Simulation summary

With GGA-PBEsol, we obtain for ZnTaF6 in P312 a volume of 13.0 Å³/atom.